Q: What does DFT-r2SCAN give for an O atom (bonded to 1 In and 2 Ga at 1.84 to 2.20 Å) in a-InGaZnO4 cooled at a rate of 3 × 10¹² K/s (quenched structure 2, no defects) (remark: such values missed their lab check; a learned potential made the glass)?
A: The ¹⁷O C_Q is 4.67 MHz and the η (EFG) is 0.52.

Task: estimate the DFT-HSE06 result for H_i defect in amorphous In-Ga-Zn oxide, cation ratio In:Ga:Zn = 3:2:1 (mean over 9 sites with 2 In around the site, Fermi level at the conduction band minimum, against ½H2) (remark: a learned potential made the glass; not checked against measurements).
Answer: defect formation energy for q = -1, with only the hydride counted at q = -1 1.31 eV

Task: estimate the r²SCAN+rVV10//rev-vdW-DF2 result for the reaction OH* → H* + O* on Rh(111) precovered with 9.9 O per nm² (1.01 nm² cell) (remark: the same calculation in rev-vdW-DF2 missed its lab check on clean surfaces' barriers; the layer rearranges into a higher form than its reference, and a lower one may exist; the search may have missed a lower arrangement of the layer; the slab's lower magnetic state isn't used).
Answer: intrinsic activation energy of the surface step, from the adsorbed reactant 1.41 eV and transition-state destabilization relative to the clean surface, both energies referenced to the gas (positive = less stable) 1.11 eV

Task: estimate the r²SCAN+rVV10 result for a free-standing (10-11) film of 6 cation layers cut from hexagonal (P-3m1) La2O3 (indexed on a 3.9 × 3.9 × 6.1 Å cell, bare) (remark: this method missed its lab check).
Answer: interlayer relaxation between cation layers 1 and 2 relative to the bulk (numbered from the surface, averaged over both faces) 1.1 %, interlayer relaxation between cation layers 2 and 3 relative to the bulk (numbered from the surface, averaged over both faces) -1.0 % and interlayer relaxation between cation layers 3 and 4 relative to the bulk (numbered from the surface, averaged over both faces) -1.6 %

Q: What does HSE06-D3(BJ)//r²SCAN+rVV10 give for the reaction Al(acac)* + 2 F* → Al vacancy + AlF2(acac)(g) at a top Al atom (originally bonded to 5 F) on 5-fold site of α-AlF3(01-12) (1.92 nm² slab cell) (remark: not checked against measurements)?
A: The energy change on desorption of the etch product is 5.24 eV.

Q: What does HSE06 on r²SCAN+rVV10 geometries give for P21/c ZrO2 with 6.25% of the cations replaced by Al, charge-balanced by O vacancies at 1.56% site concentration (coherent with the (111) plane of the polar phase at +2% biaxial strain, in its own most stable orientation, one SQS supercell (Zr30Al2O63)) (remark: not checked against measurements)?
A: The calculated band gap E_g (counting any defect levels) is 5.31 eV.

Task: estimate the rev-vdW-DF2 result for the band of the bend of SiH bonded to three Si (2 modes per cell) at the reacting site after the step N-H* + SiMe3(NMe2) → N-SiMe3* + HNMe2 on dimerized Si(100)-(2×1) slab with one Si–NH2 and one Si–H bond per dimer (all Si–NH2 on the same side of the row) (1.2 nm² per periodic cell) (remark: not checked against measurements; the product may have lower forms).
Answer: surface-normal component of the infrared intensity per cell 0.2 km/mol

Task: estimate the r²SCAN+rVV10 with PBEsol's Born charges and ε∞ result for rutile TiO2 with 2 Al for Ti and 1 O vacancy in 16 formula units (lowest arrangement found, (110) film clamped to the lattice of MoO2, space group C2, the ideal rutile cell's axes a ≤ b, single domain at 0 K and fixed strain) (remark: this method missed its lab check; the rutile cell can't hold a distortion that may lower it; functionals disagree on whether it's polar; for one orientation of the dopants; undoped rutile TiO2 comes out much too soft).
Answer: effective dielectric constant perpendicular to the film plane over a ±1 MV/cm field range 52.0, electric-field-induced polarisation at 1 MV/cm along the stiffer of the two film-normal directions 4.51 μC/cm² and out-of-plane energy storage density at 1 MV/cm (stiffer polarity) 2.21 J/cm³

Task: estimate the a collision-limit estimate on ωB97M-V//PBE0-D3(BJ) result for the gas-phase reaction AlMe3(PMe3) → AlMe3 + PMe3 (remark: not checked against measurements).
Answer: log10(k∞,max/s⁻¹) at 200 °C 8.9, log10(k∞,max/s⁻¹) at 300 °C 10.4 and log10(k∞,max/s⁻¹) at 400 °C 11.5

Task: estimate the DFT-r2SCAN result for t-ZrO2 (space group P42/nmc) co-doped with 6.25% Gd and 6.25% Ga on cation sites plus 3.12% compensating V_O per O site (fully relaxed, single Zr28Gd2Ga2O62 SQS) (remark: not checked against measurements; 4f levels left out).
Answer: calculated band gap E_g (counting any defect levels) 4.39 eV

Task: estimate the r²SCAN+rVV10 result for the reaction [C6H5N]H* + Hf(NMe2)4 → [C6H5N]Hf(NMe2)3* + HNMe2 (Hf(NMe2)4 = tetrakis(dimethylamido)hafnium) at a full inhibitor layer of aniline (bound by aniline → C6H6N* + ½ H2; 2.0 per nm²) on bare Co(0001) (1.47 nm² cell) (remark: not checked against measurements; an unconfirmed saddle).
Answer: transition-state energy relative to the separated reactants 0.00 eV and E_a from the adsorbed state 0.88 eV

Q: What does r²SCAN on r²SCAN+rVV10 geometries give for an m-Hf0.5Zr0.5O2 (100) slab in vacuum (P21/c, 6 cation layers) (Hf planes alternating with Zr planes, HCl coverage: 1 per 27 Å² cell on each face) (remark: not checked against measurements; sensitive to the arrangement of H)?
A: The size of the vacuum-level shift from one face to the other is 0.04 eV.

Task: estimate the CCSD(T)//ωB97X-D3(BJ) result for electron-impact ion-pair formation of Ni⁺ and F⁻ from gas-phase NiF (remark: not checked against measurements).
Answer: 0 K thermochemical threshold energy 8.73 eV

Task: estimate the DFT-r2SCAN result for substitutional Si on Al sites at the Σ3 (111)[1-10] STGB in CsCl-structured NiAl (solute coverage 3.52 atoms/nm²).
Answer: d_min(Si-Ni) 2.32 Å, d_min(Si-Al) 2.89 Å, QTAIM (Bader) atomic charge of the Si solute 0.20 e and increase in normal expansion over the pure, solute-free grain boundary 0.00 Å

Q: What does r²SCAN+rVV10 give for the reaction O-MoCl4* + BH3 → O-MoHCl3* + BH2Cl (ligand swap with a co-reactant; following O-H* + MoCl5 → O-MoCl4* + HCl; the grafted Mo is bonded to one O of the surface) on hydroxylated α-cristobalite SiO2(101) with 4.9 single silanols per nm² (in-plane supercell area 1.63 nm²)?
A: The Bader charge on the reacting Mo atom in the transition state is 2.09 e, the Bader charge on the reacting Cl atom in the transition state is -0.68 e, the Bader charge on the reacting B atom in the transition state is 1.98 e and the Bader charge on the reacting H atom in the transition state is -0.23 e.

Q: What does harmonic transition-state theory on rev-vdW-DF2 give for cleavage of bromine from surface-bound SiBr3N(CH3)2, with SiBr2N(CH3)2 and Br both staying adsorbed, on tetragonal MoSi2(112) terminated by silicon (remark: this method missed its lab check on barriers)?
A: The log10 of the rate constant of the forward reaction in s⁻¹ at 200 °C is 6.8, the log10 of the rate constant of the forward reaction in s⁻¹ at 300 °C is 7.9, the log10 of the rate constant of the forward reaction in s⁻¹ at 400 °C is 8.6, the log10 of the backward rate constant in site⁻¹ s⁻¹ at 300 °C and unit coverages is -5.9 and the log₁₀ of the surface reaction probability per collision from the gas phase at 300 °C is -2.6.

Q: What does DFT (LDA) give for P42/nmc-phase Hf0.5Zr0.5O2 whose cation sites are 6.25% Gd and whose O sites are 1.56% vacant, the vacancies compensating the dopant (coherent with the (001) plane of the polar phase at -3% biaxial strain, in its own most stable orientation, one SQS supercell (Hf15Zr15Gd2O63)) (remark: not checked against measurements)?
A: The one third of the trace of the optical dielectric tensor is 5.36.

Task: estimate the DFT-PBEsol result for rutile-type TiO2 with 1 Zr substituted for Ti per 8 formula units ((101) film coherently strained to SnO2, space group P1, axes of the ideal rutile cell) (remark: the same calculation in PBEsol on the r2SCAN+rVV10 structure missed its lab check; for one orientation of the dopants).
Answer: optical dielectric constant along the a axis 6.07, electronic dielectric constant ε_∞ along b 6.05 and optical-frequency dielectric constant for E ∥ c 7.78

Q: What does binary-encounter-Bethe (BEB) theory on Hartree-Fock orbitals with an ωB97M-V threshold give for gaseous RuCp2 (name: bis(cyclopentadienyl)ruthenium) (remark: not checked against measurements; Hartree-Fock's electronic state may differ from DFT's)?
A: The Maxwellian-averaged ionization rate coefficient at an electron temperature of 2 eV is 2e-15 m³/s, the Maxwellian-averaged ionization rate coefficient at an electron temperature of 3 eV is 1.1e-14 m³/s, the Maxwellian-averaged ionization rate coefficient at an electron temperature of 5 eV is 5.2e-14 m³/s and the Maxwellian-averaged ionization rate coefficient at an electron temperature of 10 eV is 2.2e-13 m³/s.

Q: What does CCSD(T)//ωB97X-D3(BJ) give for the gas-phase dissociative ionization e⁻ + GaMe(O2CH) → Ga(O2CH) + CH3⁺ + 2 e⁻ (remark: not checked against measurements)?
A: The 0 K thermochemical threshold energy is 10.84 eV.

Q: What does scalar-relativistic Hartree-Fock give for a neutral Li atom interacting with a neutral Ga atom in vacuum (lowest-energy electronic solution found, vs. two non-interacting atoms) (remark: not checked against measurements)?
A: The V(r = 0.07 Å) is 11314.3 eV, the V(r = 0.1 Å) is 6625.7 eV, the V(r = 0.125 Å) is 4621.6 eV, the V(r = 0.15 Å) is 3366.4 eV, the V(r = 0.2 Å) is 1923.7 eV and the V(r = 0.25 Å) is 1180.2 eV.

Task: estimate the B3LYP-D4/C-PCM with no outer waters result for aqueous-phase [Fe(NH2OH)(H2O)5]2+ (octahedral, quintet, ligand bound by 1 O on N, protonated at amine N; ligand, in any protonation state: hydroxylamine).
Answer: bond length from Fe to the ligand's O on N 2.026 Å, shortest Fe–O(aqua) bond length 2.167 Å and maximum Fe–O(water) bond length 2.208 Å

Task: estimate the ωB97M(2)//PBE0-D3(BJ) result for the gas-phase reaction TiCp2Cl2 + NH3 → TiCpCl2(NH2) + CpH (remark: not checked against measurements; the barrier from the reactants' complex may be much higher).
Answer: H_TS − ΣH(separated reactants) at 298 K, one step 147.7 kJ/mol

Task: estimate the DFT-r2SCAN result for a Zn atom (bonded to 4 O; 3.62 Å from the defect) at interstitial H (charge +1; as a hydroxyl; nearest metals Ga at 2.4 Å, Zn at 2.6 Å, In at 2.6 Å, Ga at 3.1 Å and Ga at 3.5 Å) in amorphous indium gallium zinc oxide with an atomic ratio of In:Ga:Zn = 1:1:4 (remark: not checked against measurements; a learned potential made the glass; without the cell's charged background, about 0.2 eV higher per unit of positive charge; with the core hole its sign may differ).
Answer: Zn 1s BE shift (initial state only) vs. mean Zn BE of the defect-free film 0.33 eV and initial-state ΔBE(Zn 1s) vs. the same atom without the defect 0.03 eV